Computed values

LaP5O14 (space group Pmna) by r2SCAN meta-GGA → average volume per atom 13.4 Å3/atom
AlIr4HfSc2 (space group R-3m) by DFT (PBEsol) → average volume per atom 15.8 Å3/atom